Simulation summary

Within r²SCAN, CdZn2SSe2 (space group Imm2) is found to have an enthalpy of formation of -0.8 eV/atom.
MgRh3B (space group Pm-3m) was studied in HSE (remark: doubtful: it includes the strain energy of another functional's geometry), where its enthalpy of formation equals -0.6 eV/atom.
PbZnS2 (space group Pmn21) (at 1 GPa) was studied in r²SCAN, where its lowest zone-center optical phonon frequency (negative if imaginary) equals 19.57 cm^-1.
HfZrTiS6 (space group P312) was studied in HSE06+D3(BJ), where its enthalpy of formation equals -1.8 eV/atom.
Ga3B2P3Sb2 (space group R3m) was studied in r²SCAN, where its lattice parameter along the a axis equals 3.793 Å, its c lattice constant equals 47.16 Å, its crystal density equals 4.810 g/cm3, its nearest-neighbor distance averaged over all atoms equals 2.255 Å, its shortest B–neighbor distance in the first coordination shell equals 1.969 Å and its distance from boron to the furthest atom in its first coordination sphere equals 2.275 Å.
GaBP2 (space group R3m) (+3% uniaxial strain along [1-100], other dimensions held) was studied in r²SCAN+D3(BJ), where its calculated minimum direct energy gap equals 1.250 eV.
Within HSE06+D3(BJ), In3GaSe3S (space group Cm) (+1.5% uniaxial strain along [001], other dimensions held) is found to have a calculated band gap of 1.2 eV.
Within HSE, Mo2Cr3Fe (space group R-3m) is found to have a lowest zone-center optical phonon frequency (negative if imaginary) of 103.0 cm^-1.
Within r²SCAN+D4, Ba2Bi2O5 (space group P21/c) is found to have an enthalpy of formation of -2.1 eV/atom.
Within vdW-DF2, Sr2ScNbO6 (space group Fm-3m) is found to have a directionally averaged hole effective mass (harmonic mean) of 1.388 mₑ, a polycrystalline shear modulus in the Voigt-Reuss-Hill approximation of 87.99 GPa, a Young's modulus E in the Hill approximation of 219.3 GPa, a stiffness matrix element C11 of 278.1 GPa and a stiffness matrix element C12 of 76.86 GPa.
Within MACE-MPA-0 (machine-learned potential), Ni3AuIn4 (space group Im-3m) (remark: without LO-TO splitting) is found to have a highest phonon wavenumber at q = 0 (without LO–TO splitting) of 184 cm^-1.
Within PET-OMAD-S (machine-learned potential), Sn2CSi5 (space group Cmm2) is found to have a compression modulus of 87 GPa.